r²SCAN+rVV10 run on clean InP(110), reaction Ti(NMe2)4 → Ti(NMe2)3* + NMe2* (dissociative adsorption), 1.47 nm² surface cell finished: d(Ti-P) of the new bond, product = 2.56 Å, d(N-In) of the new bond, product = 2.10 Å